First-principles data

Mo₈Al in I4/mmm by PBEsol+DMFT → highest long-lived on-site d-electron moment in the paramagnetic (PM) phase 0.050 μ_B, largest instantaneous d-shell magnetic moment 1.749 μ_B, quasiparticle mass renormalization 1.095